Computed values

Q: What does HSE give for a slab model of the (10$\bar{1}$0) surface of Sr$_{2}$LaAg$_{6}$ (t$_{film}$ ≈ 14 Å, surface ∥ parent {11-20}_hex, Cd replacing the outermost Ag)?
A: The electronic density of states near the Fermi level (within about 0.2 eV) is 0.554 states/eV per atom.

Task: estimate the HISS result for a (110) slab of MgNbCo$_{2}$ (No. 225) (6.3 Å thick layer).
Answer: electronic density of states near the Fermi level (within about 0.2 eV) 0.355 states/eV per atom, spin polarization near the Fermi level -2.09 % and largest local spin magnetic moment μ$_{spin}$ 1.815 μB

Task: estimate the GGA-PBEsol result for a (11$\bar{2}$0) slab of Ba$_{2}$PdCuP$_{2}$ (No. 187) (4.2 Å thick layer).
Answer: electronic density of states near the Fermi level (within about 0.2 eV) 0.629 states/eV per atom

Task: estimate the GGA-PBEsol result for a (110) slab of AuAgIn (No. 107) (10.1 Å thick layer).
Answer: electronic density of states near the Fermi level (within about 0.2 eV) 0.289 states/eV per atom

Task: estimate the HSE result for a (001) slab of Zr$_{2}$N (No. 141) (7.1 Å thick layer).
Answer: electronic density of states near the Fermi level (within about 0.2 eV) 0.339 states/eV per atom

Task: estimate the r²SCAN result for the (001) surface of PuB12 (Fm-3m) (11.1 Å film).
Answer: electronic density of states near the Fermi level (within about 0.2 eV) 0.186 states/eV per atom, spin polarization near the Fermi level 2.63 % and largest local spin magnetic moment μ$_{spin}$ 4.817 μB

Q: What does HSE give for a slab model of the (110) surface of RuCo$_{2}$Al (thickness ≈ 8 Å, Pt substituted for the outermost Al)?
A: The electronic density of states near the Fermi level (within about 0.2 eV) is 0.370 states/eV per atom, the spin polarization near the Fermi level is -38.01 % and the largest local spin magnetic moment μ$_{spin}$ is 2.193 μB.

Q: What does vdW-DF3-opt1 give for a (100) slab of Ti$_{2}$RhSi$_{2}$ (No. 127) (12.2 Å thick layer)?
A: The electronic density of states near the Fermi level (within about 0.2 eV) is 0.599 states/eV per atom.

Q: What does HSE give for BaIrCu (C2/m)?
A: The electronic density of states near the Fermi level (within about 0.2 eV) is 0.225 states/eV per atom.

Q: What does r2SCAN+SOC give for a (001) slab of PtCu (No. 141) (15.2 Å thick layer)?
A: The electronic density of states near the Fermi level (within about 0.2 eV) is 0.890 states/eV per atom.

Q: What does HSE give for the (010) surface of In6Ga2Bi (C2/m) (4.7 Å film) (remark: doubtful)?
A: The electronic density of states near the Fermi level (within about 0.2 eV) is 0.294 states/eV per atom.

Q: What does HSE give for a (100) slab of Zr$_{3}$CoSi$_{2}$ (No. 62) (10.5 Å thick layer)?
A: The electronic density of states near the Fermi level (within about 0.2 eV) is 0.439 states/eV per atom.

Task: estimate the r²SCAN result for a slab model of the (110) surface of HfIrSn (thickness ≈ 9 Å, Pt substituted for the outermost Ir).
Answer: electronic density of states near the Fermi level (within about 0.2 eV) 0.906 states/eV per atom

Task: estimate the r2SCAN+SOC result for the (100) surface of HfNb2Sn (P21/m) (4.2 Å film).
Answer: electronic density of states near the Fermi level (within about 0.2 eV) 1.209 states/eV per atom

Q: What does LDA give for CoCu (R-3m)?
A: The electronic density of states near the Fermi level (within about 0.2 eV) is 0.569 states/eV per atom, the average v$_{F}$ is 4.746 10⁵ m/s, the spin polarization near the Fermi level is -45.85 % and the largest local spin magnetic moment μ$_{spin}$ is 1.630 μB.

Task: estimate the HSE result for a slab model of the (100) surface of Ir$_{4}$Al (≈9-Å-thick layer, film plane {310} in the underlying cubic frame, outermost Ir exchanged for Pt).
Answer: electronic density of states near the Fermi level (within about 0.2 eV) 0.518 states/eV per atom

Task: estimate the r2SCAN+D3(BJ) result for a (001) slab of TiVGe (No. 139) (20.8 Å thick layer).
Answer: electronic density of states near the Fermi level (within about 0.2 eV) 0.666 states/eV per atom

Q: What does GGA-PBEsol give for a (100) slab of Y$_{3}$Rh (No. 62) (10.6 Å thick layer)?
A: The electronic density of states near the Fermi level (within about 0.2 eV) is 1.413 states/eV per atom.

Task: estimate the rev-vdW-DF2 result for a (0001) slab of RhAl$_{3}$ (No. 194) (7.7 Å thick layer).
Answer: electronic density of states near the Fermi level (within about 0.2 eV) 0.592 states/eV per atom

Task: estimate the r2SCAN+SOC result for a (001) slab of Au$_{3}$CuIn (No. 14) (16.6 Å thick layer) (remark: doubtful).
Answer: electronic density of states near the Fermi level (within about 0.2 eV) 0.283 states/eV per atom

Task: estimate the HSEsol result for AgCu$_{9}$ (No. 123).
Answer: electronic density of states near the Fermi level (within about 0.2 eV) 0.235 states/eV per atom

Task: estimate the HISS result for CaY$_{2}$As$_{2}$ (No. 127).
Answer: electronic density of states near the Fermi level (within about 0.2 eV) 0.116 states/eV per atom

Task: estimate the r2SCAN+rVV10 result for the (101) surface of Ti2Fe (I4/mmm) (8.4 Å film).
Answer: electronic density of states near the Fermi level (within about 0.2 eV) 0.864 states/eV per atom

Task: estimate the GGA-PBEsol result for a (010) slab of HfZr$_{2}$TiN$_{4}$ (No. 12) (6.3 Å thick layer).
Answer: electronic density of states near the Fermi level (within about 0.2 eV) 0.460 states/eV per atom

Task: estimate the HSE result for a (110) slab of TiVCrMn (No. 99) (10.2 Å thick layer) (remark: doubtful: a missing or small moment may come from starting with too little spin, or none).
Answer: electronic density of states near the Fermi level (within about 0.2 eV) 0.861 states/eV per atom

Q: What does r²SCAN give for the (100) surface of Fe5Ir (Cmmm) (4.0 Å film)?
A: The electronic density of states near the Fermi level (within about 0.2 eV) is 0.903 states/eV per atom, the spin polarization near the Fermi level is -62.82 % and the largest local spin magnetic moment μ$_{spin}$ is 2.985 μB.

Task: estimate the HSE result for a (11$\bar{2}$0) slab of Au$_{3}$Cu (No. 166) (8.5 Å thick layer).
Answer: electronic density of states near the Fermi level (within about 0.2 eV) 0.245 states/eV per atom

Task: estimate the GGA-PBEsol result for a slab model of the (11$\bar{2}$0) surface of PdAuCuSn$_{2}$ (thickness: approx. 9 Å, indexing: ordered cell).
Answer: electronic density of states near the Fermi level (within about 0.2 eV) 0.397 states/eV per atom

Q: What does LDA give for a two-dimensional crystal of IrNiSe$_{4}$ (No. 12) (thickness 1 layer)?
A: The electronic density of states near the Fermi level (within about 0.2 eV) is 0.596 states/eV per atom.

Task: estimate the HSE result for a slab model of the (10$\bar{1}$0) surface of Ta$_{2}$Co$_{3}$Sn (about 13 Å thick, orientation given in the ordered crystal's axes, with nickel in place of the outermost cobalt).
Answer: electronic density of states near the Fermi level (within about 0.2 eV) 0.694 states/eV per atom

Q: What does r²SCAN give for a (010) slab of HfAu$_{5}$ (No. 65) (12.0 Å thick layer)?
A: The electronic density of states near the Fermi level (within about 0.2 eV) is 0.482 states/eV per atom.

Task: estimate the HSE result for Sr$_{2}$Ir$_{2}$CuSi$_{3}$ (No. 38).
Answer: electronic density of states near the Fermi level (within about 0.2 eV) 0.329 states/eV per atom